Computed values

Calculations on the reaction 1/2 S2(g) → S(surface) on S-covered Mo(110) at a coverage of 4.8 S atoms/nm², starting from the clean surface (0.84 nm² surface cell) with RPBE//r2SCAN+rVV10 (remark: r2SCAN+rVV10 missed its lab check) yield a mean energy of reaction for building up this coverage from zero of -3.29 eV and a mean reaction energy between 3.6 nm⁻² and this coverage of -2.95 eV.
Calculations on the reaction NH3(g) → N(surface) + 3/2 H2(g) on initially bare Al(110), after adsorbing 1.1 N per nm² (0.90 nm² cell) with rev-vdW-DF2//r2SCAN+rVV10 (remark: r2SCAN+rVV10 missed its lab check) yield a mean energy of reaction for building up this coverage from zero of -0.41 eV.
With RPBE//r2SCAN+rVV10, we obtain for the reaction 1/2 I2(g) → I(surface) on I-covered Cu(100) at a coverage of 11.8 I atoms/nm², starting from the clean surface (1.01 nm² surface cell) (remark: r2SCAN+rVV10 missed its lab check; a rebuilt layer, which a real surface needn't reach) a mean energy of reaction for building up this coverage from zero of -0.55 eV and a mean reaction energy between 7.9 nm⁻² and this coverage of 0.04 eV.
With HSE06//r2SCAN+rVV10, we obtain for the reaction 1/2 Cl2(g) → Cl(surface) on Cl-covered GaAs(110) at a coverage of 8.9 Cl atoms/nm², starting from the clean surface (1.35 nm² surface cell) (remark: r2SCAN+rVV10 missed its lab check on metals; a rebuilt layer, which a real surface needn't reach) a mean energy of reaction for building up this coverage from zero of -1.59 eV and a mean reaction energy between 5.9 nm⁻² and this coverage of -1.22 eV.